Computed values

crystal	space group	case	functional	remark	result	expt.
CaFe2O4-type BaDy$_2$S$_4$	-	(100) slab, terminated by Ba over S, from the bulk band edges	HSE06	4f levels left out	ionisation energy 4.83 eV	-
BaPd(SO$_4$)$_2$	No. 12	H at an interstitial site	r2SCAN with HSE06 band edges	-	PL FWHM (300 K, hole capture, initial charge 0) 0.70 eV	-
AgZn$_2$AlTe$_4$	No. 121	Zn vacancy	r2SCAN+rVV10 with HSE06 band edges	-	number of singly occupied orbitals in the -1 charge state 1; number of singly occupied orbitals in the -2 charge state 0.00	-
La$_2$NiO$_4$	No. 138	(100) slab, terminated by a half-occupied layer of O over O, from the bulk band edges	HSE06	-	ionisation energy 5.62 eV	-
cotunnite-type calcium fluoride	-	substitutional S on the F site, Wyckoff position 4c at (0.48, 0.25, 0.84)	r2SCAN with HSE06 band edges	further charges may be stable	charge-state transition level (0/−1) referenced to the VBM 4.65 eV; charge-state transition level (0/−1) under the CBM 5.37 eV	-
Cu$_2$CdGeTe$_2$Se$_2$	No. 42	substitutional F on the Te site, optimal growth conditions for forming the defect	r2SCAN+rVV10 with HSE06 band edges	-	ΔE$_f$(q = +1) with the Fermi energy at the VBM 1.15 eV; ΔE$_f$(q = -1) with the Fermi energy at the VBM 1.74 eV	-
10H-silicon carbide	No. 156	substitutional P on the Si site, crystallographic site 1c: x/a = 2/3, y/b = 1/3, z/c = 0.7	HSE06	-	charge-state transition level (+1/0) referenced to the VBM 2.84 eV; charge-state transition level (+1/0) under the CBM 0.07 eV	SiC (4H, P63mc): defect level below the conduction band = 120 meV (for P, donor, cubic Si site); SiC (6H, P63mc): defect level below the conduction band = 0.135 eV (for P, donor, deeper of two levels)
potassium tetrabromoindate (KInBr$_4$)	No. 52	H at an interstitial site, optimal growth conditions for forming the defect	r2SCAN+rVV10 with HSE06 band edges	-	ΔE$_f$(q = +1) with the Fermi energy at the VBM -0.56 eV; ΔE$_f$(q = 0) with the Fermi energy at the VBM 2.67 eV; ΔE$_f$(q = -1) with the Fermi energy at the VBM 4.74 eV	-
CaLaAgTe$_3$	No. 11	La vacancy, optimal growth conditions for forming the defect	r2SCAN+rVV10 with HSE06 band edges	further charges may be stable	ΔE$_f$(q = +1) with the Fermi energy at the VBM 2.60 eV; ΔE$_f$(q = -1) with the Fermi energy at the VBM 3.31 eV; ΔE$_f$(q = -3) with the Fermi energy at the VBM 3.93 eV	-
orthorhombic yttrium trifluoride	-	-	r2SCAN	-	E_above_hull 0.0 meV/atom; cohesive energy 6.18 eV/atom; D$_{calc}$ 5.06 g/cm3	cohesive energy = 6.14 eV per atom (heats of formation), density = 5.069 g/cm³ (orthorhombic YF3 type, X-ray density, X-ray diffraction)
CdZn4Se5	I-4m2	(001) surface, ending in half a plane of Zn over Se, Zn, Se, Zn, Se and Zn and, on the other side, ending in half a plane of Zn over Se and Cd	r2SCAN	-	mean surface energy γ 0.55 J m-2; half the trace of the mean surface stress tensor (tensile positive) -0.2 N/m	-
Ti6Ga2C	Fm-3m	(110) surface, ending in half a plane of Ti over Ti2Ga2C	r2SCAN	-	outward displacement of the outermost Ti atoms relative to the slab centre -0.17 angstrom	-
tausonite (STO)	-	(210) slab, terminated by a half-occupied layer of SrO over TiO$_2$	r2SCAN	-	half the trace of the surface stress tensor (tensile positive) 0.0 N/m	-
IGZO (InGaZnO$_4$)	No. 10	vacancy–Si complex (V$_{Zn}$–Si$_{Ga}$), alloy in an ordered configuration	HSE06	the host may rearrange around Si_Ga–v_Zn(+2); a lower state of Si_Ga–v_Zn(+2) may be missing	magnetic moment (q = +2) 1 Bohr magnetons	-
C6H6CuN8O4	P21/c	(10-1) surface, ending in OH over N	r2SCAN+rVV10	-	outward displacement of the outermost O atoms relative to the slab centre 0.06 angstrom; outward displacement of the outermost H atoms relative to the slab centre 0.29 angstrom	-
W$_3$Te$_2$Se$_4$	No. 187	substitutional Cr on the W site, crystallographic site 1a located at 0, 0, 0	r2SCAN+rVV10 with HSE06 band edges	further charges may be stable	charge-state transition level (+1/0) referenced to the VBM 0.23 eV; charge-state transition level (+1/0) under the CBM 0.86 eV; charge-state transition level (0/−1) referenced to the VBM 0.87 eV; charge-state transition level (0/−1) under the CBM 0.22 eV	-